Computed values

Calculations on the (100) surface plane of HoZn3 (Pnma) (top layer Zn, then Zn) with r2SCAN meta-GGA yield a work function φ of 4.05 eV.
Calculations on the (311) surface plane of spinel Co3S4 (top layer 2 S (out of 3 S), then S) with r2SCAN meta-GGA yield a work function φ of 5.37 eV.
With r2SCAN meta-GGA, we obtain for the (001) surface plane of Sr3In5 (Cmcm) (top layer SrIn, then Sr) a work function φ of 3.08 eV.
With r2SCAN meta-GGA, we obtain for the (100) surface of Pt5Al3 (Pbam) (ending in Pt over Al) a work function φ of 4.76 eV.